First-principles data

We ran PBEsol on InGa2Sb3 (No. 20) and found that its mean nearest-neighbour (NN) spacing is 2.679 Å, its a-axis length is 6.261 Å, its unit-cell edge length b is 18.73 Å, its lattice parameter c is 6.246 Å and its mean Sb-site bond distance (CN = 4) is 2.708 Å.

We ran r2SCAN on Y6ScInN8 (No. 12) (ε = +4.5% along [100], all other strain components zero) and found that its mean nearest-neighbour (NN) spacing is 2.422 Å, its smallest first-neighbour distance of yttrium is 2.406 Å and its longest Y–neighbour distance in the first coordination sphere is 2.494 Å.

We ran PBEsol on MgAl2 (No. 227) (+1.5% equibiaxial strain in (001), other strain components zero) and found that its mean nearest-neighbour (NN) spacing is 2.869 Å, its smallest first-neighbour distance of magnesium is 3.172 Å and its longest Mg–neighbour distance in the first coordination sphere is 3.337 Å.

We ran PBE on a 2D form of CdSnCl6 and found that its mean nearest-neighbour (NN) spacing is 2.503 Å, its vertical distance between the top and bottom atoms is 2.891 Å, its a-axis length is 6.615 Å and its mean Sn-site bond distance (CN = 6) is 2.480 Å.